MACE-MPA-0 (machine-learned potential) gives Co₄Hf₄Si₇ (No. 139) (uniaxial strain ε = +2% along [001]) a strain energy of 5.329 meV/atom and a σ_uniaxial (tensile > 0) of 6.090 GPa.
CHGNet 0.3.0 (machine-learned potential) predicts that LaTaN₂F₂ (No. 36) (+2.25% shear, axes [001] and [010]) has a strain energy of 0.591 meV/atom and a shearing stress of 0.570 GPa.
PET-OMat-S+D3(BJ) (machine-learned potential) predicts that Zn₂Ga₃AlO₈ (No. 166) (biaxially strained by +1.5% in the (0001) plane, cell otherwise fixed) has a strain energy of 6.123 meV/atom and a mean biaxial stress (tension positive) of 6.093 GPa.
LDA predicts that BaPbHf₂O₆ (No. 123) (ε_biax = -3% in the (001) plane) has a strain energy of 37.23 meV/atom and a mean biaxial stress (tension positive) of -15.39 GPa.
AM05 predicts that Sr₂HfSnO₆ (No. 12) (biaxially strained by +2% in the (001) plane, cell otherwise fixed) has a strain energy of 11.21 meV/atom and a mean biaxial stress (tension positive) of 6.764 GPa.
PBE gives B1 LiF (uniaxial strain ε = +0.5% along [001]) a strain energy of 0.017 meV/atom and a σ_uniaxial (tensile > 0) of 0.425 GPa.
MACE-MPA-0 (machine-learned potential) gives FeNiB₂ (No. 38) (biaxially strained by -1.5% in the (001) plane, cell otherwise fixed) a strain energy of 6.090 meV/atom and a mean biaxial stress (tension positive) of -8.741 GPa.
rigid-ion Morse (force field) predicts that Ba₂ZrTiO₆ (No. 123) (ε_biax = +2.4% in the (001) plane) has a strain energy of 15.25 meV/atom and a mean biaxial stress (tension positive) of 7.019 GPa.
PET-MAD-S 1.6 (machine-learned potential) gives a two-dimensional crystal of HfZrSe₄ (both in-plane lattice constants changed by +2%) a strain energy of 7.972 meV/atom and a mean in-plane 2D stress (positive = tensile) of 1.473 N/m.
SevenNet-0+D3(BJ) (machine-learned potential) predicts that HfTi3O8 (P-4m2) (-1% biaxial strain in the (100) plane) has a strain energy of 2.231 meV/atom and a mean biaxial stress (tension positive) of -2.998 GPa.
r2SCAN predicts that Mg₃CdO₄ (No. 221) (ε_biax = -2% in the (001) plane) has a strain energy of 9.034 meV/atom and a mean biaxial stress (tension positive) of -6.787 GPa.
MACE-MPA-0 (machine-learned potential) predicts that CrWN₂ (No. 25) (uniaxial strain ε = +1% along [010]) has a strain energy of 1.304 meV/atom and a σ_uniaxial (tensile > 0) of 4.641 GPa.
PBEsol gives PbS2 (I4/mcm) (-1% biaxial strain in the (100) plane) a strain energy of 0.932 meV/atom and a mean biaxial stress (tension positive) of -0.652 GPa.
PET-OMat-S (machine-learned potential) predicts that Au3Cu5Sn8 (Pm) (+2% uniaxial strain along [001]) has a strain energy of 2.183 meV/atom and a σ_uniaxial (tensile > 0) of 1.598 GPa.
PET-OMat-S (machine-learned potential) predicts that InGaAsP (No. 8) (ε_biax = -3% in the (010) plane) has a strain energy of 17.60 meV/atom and a mean biaxial stress (tension positive) of -3.835 GPa.
PBE gives 3C-SiC (No. 216) (biaxially strained by +3% in the (001) plane, cell otherwise fixed) a strain energy of 26.98 meV/atom and a mean biaxial stress (tension positive) of 13.61 GPa.
r2SCAN predicts that Hf₂SnSiO₈ (No. 119) (uniaxial strain ε = -2.4% along [110]) has a strain energy of 2.895 meV/atom and a σ_uniaxial (tensile > 0) of -3.164 GPa.
MACE-MPA-0 (machine-learned potential) predicts that CoAgAl₂ (No. 123) (uniaxial ε_[001] = +2%, ε_⊥ = 0) has a strain energy of 2.462 meV/atom and a σ_uniaxial (tensile > 0) of 2.772 GPa.
Stillinger-Weber (force field) predicts that CdZnS₂ (No. 160) (uniaxial strain ε = -0.8% along [0001]) has a strain energy of 0.500 meV/atom and a σ_uniaxial (tensile > 0) of -0.909 GPa.
PBE gives YScO3 (P63/mmc) (+1.6% uniaxial strain along [1-100], other dimensions held) a strain energy of 2.438 meV/atom and a σ_uniaxial (tensile > 0) of 3.841 GPa.
LDA gives orthorhombic InS (ε_biax = -2.25% in the (001) plane) (remark: doubtful: it includes the strain energy of another functional's geometry) a strain energy of 0.743 meV/atom.
LDA predicts that rhombohedral Ba₂BiTaO₆ (ε_biax = +2% in the (0001) plane) has a strain energy of 9.775 meV/atom and a mean biaxial stress (tension positive) of 5.090 GPa.
GFN1-xTB (tight binding) gives Al₂GaP₃ (No. 9) (ε_biax = -1.5% in the (001) plane) a strain energy of 4.613 meV/atom and a mean biaxial stress (tension positive) of -2.392 GPa.
PET-OMAD-S (machine-learned potential) predicts that Hg₇SeSTe₅ (No. 8) (biaxially strained by +1.5% in the (001) plane, cell otherwise fixed) has a strain energy of 4.275 meV/atom and a mean biaxial stress (tension positive) of 1.359 GPa.
PET-OMAD-S+D3(BJ) (machine-learned potential) predicts that orthorhombic BaTiO₃ (ε_biax = +1% in the (010) plane) has a strain energy of 2.611 meV/atom and a mean biaxial stress (tension positive) of 3.267 GPa.
PBE predicts that cubic SrTiO3 (Pm-3m) (+1.6% biaxial strain in the (001) plane) has a strain energy of 6.161 meV/atom and a mean biaxial stress (tension positive) of 5.144 GPa.
r2SCAN predicts that Ba3Sn2 (P43212) (-1.5% uniaxial strain along [001]) has a strain energy of 1.497 meV/atom, a σ_uniaxial (tensile > 0) of -0.735 GPa and a hole effective mass (harmonic mean over directions) of 0.823 m0.
PET-OMat-S (machine-learned potential) gives HfTiO₄ (No. 7) (ε_biax = -1% in the (001) plane) a strain energy of 2.158 meV/atom and a mean biaxial stress (tension positive) of -3.244 GPa.
PBE gives PbGe₂Se₃ (No. 164) (ε_biax = +0.8% in the (0001) plane) a strain energy of 0.815 meV/atom and a mean biaxial stress (tension positive) of 0.695 GPa.
PBE+D3(BJ) gives InGa₃TeSe₃ (No. 156) (ε_biax = +2% in the (0001) plane) a strain energy of 5.398 meV/atom and a mean biaxial stress (tension positive) of 1.548 GPa.
PET-MAD-S 1.6 (machine-learned potential) predicts that Li₂PdIn (No. 216) (uniaxial ε_[111] = +2.25%, ε_⊥ = 0) has a strain energy of 2.365 meV/atom and a σ_uniaxial (tensile > 0) of 2.089 GPa.
MACE-MPA-0 (machine-learned potential) gives BiAlO₃ (No. 160) (ε_biax = +2.4% in the (0001) plane) a strain energy of 13.79 meV/atom and a mean biaxial stress (tension positive) of 7.483 GPa.